DFT results

At the RPA@r2SCAN level, delafossite YCuO2 (R-3m) shows an E_form of -2.66 eV atom⁻¹.
According to r²SCAN, Fe7Ga (Fm-3m, no. 225) has an E_form of 0.00 eV atom⁻¹.
According to PET-OMat-S (machine-learned potential), copper(II) carbodiimide (Cmcm, no. 63) has an E_form of 0.31 eV atom⁻¹.
According to BEEF-vdW, MgCd2ZnTe4 (R3m, no. 160) has an E_form of -0.56 eV atom⁻¹.
At the SCAN level, Sr2Pd (I4/mcm) shows an E_form of -0.44 eV atom⁻¹.
At the optB88-vdW level, HfTiSi (I4/mmm) shows an E_form of -0.69 eV atom⁻¹.
At the MS-B86bl level, TiIrCuAl (F-43m, no. 216) shows an E_form of -0.70 eV atom⁻¹.
According to r²SCAN, Ge4SeTe3 (Cmmm) has an E_form of -0.02 eV atom⁻¹.
At the LDA level, V4AuGa (Cmmm, no. 65) (remark: doubtful: it includes the strain energy of another functional's geometry) shows an E_form of -0.08 eV atom⁻¹.
According to r2SCAN+rVV10, Zn2Mg3Te5 (I-4m2, no. 119) (remark: doubtful: it includes the strain energy of another functional's geometry) has an E_form of -0.81 eV atom⁻¹.
According to r2SCAN-L, TaAgNiCu (I-4m2, no. 119) has an E_form of 0.25 eV atom⁻¹.
According to PBEsol, Ba3CdN2O (P4/mmm) has an E_form of -1.00 eV atom⁻¹.
At the r2SCAN+SOC level, HfZr3Nb4N4 (I4mm, no. 107) shows an E_form of -1.25 eV atom⁻¹.
At the PBEsol level, Ag2MgGeTe4 (I-4, no. 82) shows an E_form of -0.21 eV atom⁻¹.
According to LDA, MgLuZn (P-62m) has an E_form of -0.23 eV atom⁻¹.
At the HSE06 level, ScInOSe2 (P4/nmm, no. 129) shows an E_form of -1.77 eV atom⁻¹.